DFT results

DFT-PBEsol run on tetragonal MnPtCu2 (space group I4/mmm), +1.5% uniaxial strain along [110] finished: average DOS within approximately ±0.2 eV of the Fermi level = 0.413 states/eV per atom, Fermi velocity averaged over the Fermi surface = 5.870 10⁵ m/s, spin polarization ratio near the Fermi energy = -14.37 %, largest local spin magnetic moment μ_spin = 3.665 μ_B, strain-induced change in total energy = 1.602 meV per atom, uniaxial stress σ (positive in tension) = 2.633 GPa
WC run on tetragonal CaNiC (space group P42/mmc) finished: average DOS within approximately ±0.2 eV of the Fermi level = 0.415 states/eV per atom